Computed values

- TiRuFeGe in F-43m, neutral Ge vacancy, 32-atom cell: LDA (remark: doubtful: the moment doesn't fit the electron count, so bands are partly filled on this k-mesh) M_tot per cell 2.755 μ_B, maximum local spin moment 0.635 μ_B
- SrCaNI in R3m, neutral Ca interstitial, 28-atom cell: r²SCAN M_tot per cell 2 μ_B, maximum local spin moment 0.171 μ_B
- U3H2O10 in P-1, F_O (site 5 of 5), 1/20 substitution: r²SCAN M_tot per cell 1 μ_B, maximum local spin moment 0.754 μ_B
- Na3GaF6 in R-3, Zn_Ga, 1/4 substitution: PBEsol+D3(BJ) M_tot per cell 1 μ_B, maximum local spin moment 0.236 μ_B